First-principles data

At the r2SCAN shifted to the HSE06 gap level, Rb2TiO3 (Cmcm) shows a refractive index at 589 nm (along a) of 1.79, a refractive index at 589 nm (along b) of 1.86 and a refractive index at 589 nm (along c) of 1.85.